Calculated properties

| formula | symmetry | case | functional | volume per atom [A^3/atom] |
|---|---|---|---|---|
| CuAu-ordered Ga<sub>0.5</sub>Al<sub>0.5</sub>N | - | +2.4% biaxial strain in the (001) plane | LDA | 10.9 |
| magnesium cyanamide | R-3m | - | PET-OMAD-S (machine-learned potential) | 10.8 |